DFT results

[HSE06-D3(BJ)//r2SCAN+rVV10] (101) surface of α-cristobalite SiO₂ with 4.9 Q³ silanols per nm², reaction O-SiH2(NEt2)* + H2 → O-SiH3* + HNEt2 (co-reactant's ligand exchange; following O-H* + SiH2(NEt2)2 → O-SiH2(NEt2)* + HNEt2; the grafted Si is bonded to one O of the surface), 1.63 nm² supercell: post-reaction slab LUMO (vs. vacuum, any volatile product removed) = -1.29 eV
[HSE06-D3(BJ)//r2SCAN+rVV10] hydroxylated α-Al₂O₃(0001) surface with 15.3 nm⁻² of bridging OH, reaction O-H* + O-Zr(OH)3* → (O)2Zr(OH)2* + H2O (condensation; following O-H* + ZrCl4 → O-ZrCl3* + HCl and then O-ZrCl3* + H2O → O-ZrCl2(OH)* + HCl and then O-ZrCl2(OH)* + H2O → O-ZrCl(OH)2* + HCl and then O-ZrCl(OH)2* + H2O → O-Zr(OH)3* + HCl; the grafted Zr is bonded to one O and two OH of the surface), 1.37 nm² supercell: post-reaction slab LUMO (vs. vacuum, any volatile product removed) = -0.99 eV
[HSE06-D3(BJ)//r2SCAN+rVV10] H-terminated Ge(111) (one H per surface Ge atom), etch step (*Ge)GeHCl2 + H2O(g) → *GeH + GeHCl2(OH)(g) (H2O breaking the last Ge-Ge back bond), 1.25 nm² surface cell (remark: its k-points omit Γ, so the gap may be too wide): E_LUMO of the reacted slab (E_vac = 0, any gas product removed) = -3.05 eV
[r2SCAN+rVV10] Si(110), with one H on each top Si atom, etch step (*Si)(*SiH)Si(OH)2 + H2O(g) + H2O(g) → (*Si)Si(OH)3 + *SiH2 + H2O(g) (H2O breaking the Si-Si chain bond, with a second H2O as the proton's relay; once the site has reacted with 1 H2O), 1.25 nm² cell (remark: its k-points omit Γ, so the gap may be too wide): E_LUMO of the reacted slab (E_vac = 0, any gas product removed) = -2.95 eV